* FeB4O7 (Cmcm, no. 63), manganese substituting for iron (MnFe), on 1 of 4 sublattice sites: r2SCAN+rVV10 substitution energy -1.71 eV
* quadruple perovskite SrFe4Cu3O12, silver substituting for copper (AgCu), on 1 of 6 sublattice sites: GGA-PBEsol (remark: doubtful) substitution energy 1.40 eV
* RhPtGa4 (P4/mmm, no. 123), aluminum substituting for gallium (AlGa), on 1 of 16 sublattice sites: PET-OMAD-S (machine-learned potential) substitution energy -0.40 eV
* IrO2 (P42/mnm), Mn substituting for Ir, 1 in 8: HSE (remark: doubtful: it includes the strain energy of another functional's geometry) substitution energy -3.00 eV
* Ga4Al3As7 (P1, no. 1), germanium substituting for gallium (GeGa) (site 2 of 2), on 1 of 8 sublattice sites: rev-vdW-DF2 (remark: doubtful: it includes the strain energy of another functional's geometry) substitution energy 1.28 eV
* Ba2Pd4SbBi3 (C222, no. 21), platinum substituting for palladium (PtPd) (site 2 of 3), on 1 of 12 sublattice sites: PET-OMat-S (machine-learned potential) substitution energy 0.17 eV
* zeta-Cu10Sn3 (P63/m, no. 176), bismuth substituting for tin (BiSn), on 1 of 6 sublattice sites: PET-MAD-S 1.6 (machine-learned potential) substitution energy 0.91 eV
* B1 PbS, nickel substituting for lead (NiPb), on 1 of 16 sublattice sites: GGA-PBEsol substitution energy 1.92 eV
* Ir2Si (Pnma), Ge substituting for Si, 1 in 8: PET-OMAD-S (machine-learned potential) substitution energy 1.16 eV
* Cs2HfBrI5 (I4mm, no. 107), chlorine substituting for bromine (ClBr), on 1 of 4 sublattice sites: GGA-PBEsol substitution energy -0.36 eV
* Cs2TaSI5 (I4mm, no. 107), phosphorus substituting for sulfur (PS), on 1 of 4 sublattice sites: r²SCAN substitution energy 2.91 eV
* CuAlSTe (Cc, no. 9), arsenic substituting for tellurium (AsTe), on 1 of 10 sublattice sites: GGA-PBEsol (remark: doubtful) substitution energy 0.80 eV
* LiCa3SbO6 (R-3c, no. 167), sodium substituting for calcium (NaCa), on 1 of 12 sublattice sites: PBEsol+D3 (remark: doubtful: it includes the strain energy of another functional's geometry) substitution energy 4.77 eV
* SrCu2O2 (Fddd, no. 70), selenium substituting for copper (SeCu), on 1 of 12 sublattice sites: PET-OMat-S (machine-learned potential) substitution energy 0.71 eV
* Sc9In3O2 (P-3m1, no. 164), nitrogen substituting for oxygen (NO), on 1 of 4 sublattice sites: SevenNet-0 (machine-learned potential) substitution energy 2.01 eV
* V2GaC (P63/mmc, no. 194), mercury substituting for gallium (Hg_Ga), on 1 of 8 sublattice sites: r2SCAN+SOC (remark: doubtful: it includes the strain energy of another functional's geometry) substitution energy 1.06 eV
* TlCr5Se8 (P-1, no. 2), nickel substituting for chromium (NiCr) (site 1 of 3), on 1 of 10 sublattice sites: r²SCAN substitution energy 1.52 eV
* K2AuP (Cmcm), Pb substituting for Au, 1 in 8: DFT-LDA (remark: doubtful: it includes the strain energy of another functional's geometry) substitution energy 1.51 eV
* La3Rh2In3 (P31m, no. 157), cadmium substituting for indium (CdIn), on 1 of 9 sublattice sites: r²SCAN substitution energy 0.36 eV
* TiBr2I (Cmcm, no. 63), tin substituting for titanium (SnTi), on 1 of 8 sublattice sites: rVV10 substitution energy 1.96 eV
* Sc3SiC (Pm-3m), As substituting for Si, 1 in 7: HSE substitution energy -0.39 eV
* YB4 (P4/mbm), In substituting for Y, 1 in 8: PET-OMat-S (machine-learned potential) substitution energy 5.26 eV
* Ba3SrNb2O9 (P-3m1), H substituting for O (6-fold site), 1 in 18: LAK (remark: doubtful: it includes the strain energy of another functional's geometry) substitution energy 5.01 eV
* In4N3P (Pm, no. 6), carbon substituting for nitrogen (CN) (site 2 of 3), on 1 of 12 sublattice sites: HSE (remark: doubtful: it includes the strain energy of another functional's geometry) substitution energy 2.62 eV